Calculated properties

## WMoS2Te2 (P-6m2), P substituting for S, under -1.6% of biaxial strain in the (0001) plane (on the ordered crystal's own axes), 1 in 8
rVV10 results
a: 3.344 Å
lattice constant c: 13.33 Å
average distance from the dopant site to its 3 nearest neighbors: 2.479 Å
volume change per atom: -0.741 %

## ZnCa5O6 (P2/m)
r²SCAN results
V/N: 13 Å^3/atom

## GeSSe (P3m1), 2D slab, 3-layer-thick film
r2SCAN+D3(BJ) results
remark: doubtful
ionization potential: 5.7 eV

## NiPtSi2 (Pmc21)
r²SCAN results
density of states within about 0.2 eV of the Fermi energy: 0.237 states/eV per atom